Computed values

## clean (110) surface of tantalum, surface Ta atom (bonded to 10 Ta, and to Si of the adsorbate; 0.1 Å above the adsorbate-free surface's top heavy atom) beside the adsorbed product of the step SiH3* → SiH2* + H* (earlier: SiH4 dissociates at its bond to H), areal coverage of 0.81 per square nanometer
r²SCAN ΔSCF on r²SCAN+rVV10 geometries results
remark: its lab check passed, but had no case like this; the product may have lower forms
Ta 4f7/2 binding energy (referenced to the Fermi level, calibrated to one measured line): 22.04 eV
Ta 4f7/2 core-level shift with respect to the substrate line: 0.47 eV
Ta 4f7/2 initial-state shift vs. the substrate line: 0.58 eV
final-state (screening) contribution to the Ta 4f7/2 binding energy shift from the substrate line: -0.11 eV

## bare cubic TaN(100), distorted, surface Ta atom (bonded to 5 N, and to Cl and Mo of the adsorbate; 0.4 Å below the adsorbate-free surface's top heavy atom) beside intact adsorbed MoOCl4, coverage 0.65 per nm²
PBEsol ΔSCF on r²SCAN+rVV10 geometries results
remark: its lab check passed, but had no case like this; the thin slab distorts; the surface is metastable, as it has a lower form; partly dissociated, with a bond stretched by over 18%; the slab is probably too thin, so it may be 0.4 eV off; its calibration, in a metal, may not carry over; at best metastable, as a reacted form is lower
Ta 4f7/2 binding energy (referenced to the Fermi level, calibrated to one measured line): 23.95 eV